DFT results

When Hf3Ti2N5 [Immm] is calculated with PBE, the volume is 11.0 Å³/atom.
We ran SCAN on LiAg [P3m1] (+2% uniaxial strain along [11-20]) and found that its density of states within about 0.2 eV of the Fermi level is 0.323 states/eV per atom and its mean Fermi velocity is 10.04 10⁵ m/s.
When MoGa2B2 [Imm2] (on the lattice of MoAl2B2) is calculated with PBEsol, the mean distance to the nearest neighbour is 2.035 Å and the mean distance from the Ga site to its 7 nearest neighbours is 2.438 Å.
When LiMnRhO₄ [Imma, No. 74] (uniaxial strain ε = -2% along [100]) is calculated with PBE+U, the net magnetic moment is 0.43 μB/atom.
We ran PBEsol on Ba₅In₄S₇Te₄ [Imm2, No. 44] (+2% biaxial strain parallel to (001)) and found that its longest distance from In to its first shell of neighbours is 2.810 Å and its strain normal to the (001) plane is -1.583 %.
We ran r2SCAN+rVV10 on TiMoS4 [Pm] (remark: doubtful: it includes the strain energy of another functional's geometry) and found that its formation energy is -1.15 eV/atom.
We ran PBEsol on Mg₁₄CuCoO₁₆ [P4/mmm, No. 123] (-3% biaxial strain parallel to (001)) (remark: doubtful: a reported test of magnetic order or of stability may not show what is said of it) and found that its net magnetic moment is 0.09 μB/atom.
When tritin tetranitride [P31c, No. 159] is calculated with r2SCAN, the volume is 16.9 Å³/atom.